Calculated properties

Task: estimate the PET-OMAD-S (machine-learned potential) result for the (100) surface of PtPdSi2 (Pmn21) (5.3 Å film).
Answer: surface energy per unit area 1.60 J m⁻²

Task: estimate the r²SCAN+rVV10 result for the neutral V_Hf defect (5-fold site) in Hf₄CN₂ (I4̄m2, tetragonal) (35-atom simulation cell).
Answer: mean density of states in a window of roughly ±0.4 eV centred on EF 0.424 states/eV per atom

Task: estimate the r2SCAN result for BaAu₂ (P6/mmm, hexagonal).
Answer: mean density of states in a window of roughly ±0.4 eV centred on EF 0.323 states/eV per atom

Q: What does PET-OMAD-S (machine-learned potential) give for Mg₂AsI (R3m, rhombohedral) (remark: without LO-TO splitting)?
A: The highest phonon wavenumber at q = 0 (without LO–TO splitting) is 341 cm-1.

Task: estimate the PBEsol result for the C_N defect (next to 3 Al and 3 Y) in Y₂Sc₂AlN₅ (R3m, rhombohedral) (dopant: C, 6.67%).
Answer: maximum local spin moment 0.245 μB

Q: What does PBE give for InGaSb₂ (Pmn2₁, orthorhombic)?
A: The lattice parameter a is 4.541 Å, the b is 9.118 Å, the lattice parameter c is 6.408 Å, the ρ is 5.358 g/cm³, the mean nearest-neighbour (NN) spacing is 2.732 Å and the average distance between In and its 4 nearest neighbours is 2.856 Å.

Q: What does r2SCAN give for a (010) slab of Na₆ZnSn₂ (C2/m, monoclinic) (8.2-Å-thick slab)?
A: The electron work function is 3.16 eV.

Task: estimate the PBE result for P substituting for As in MoAs (I41md) (under +0.5% of biaxial strain in the (001) plane, 10% P).
Answer: mean density of states in a window of roughly ±0.4 eV centred on EF 0.636 states/eV per atom

Q: What does PBE+D3(BJ) give for In₂TeSe (Cm, monoclinic)?
A: The atomic volume is 32.4 Å³/atom.

Q: What does HSE06@PBE give for a (110) slab of BeZnO₂ (I4̄2d, tetragonal) (4.6-Å-thick slab)?
A: The calculated minimum vertical band gap is 4.503 eV.

Task: estimate the PBEsol result for a (112̄0) slab of GeSi₂ (P3m1, trigonal) (H-terminated 5.8 Å slab).
Answer: calculated minimum vertical band gap 1.410 eV

Q: What does MACE-MPA-0 (machine-learned potential) give for a (110) slab of VMn (Pm3̄m, cubic) (6.1-Å-thick slab)?
A: The surface energy per unit area is 2.64 J m⁻².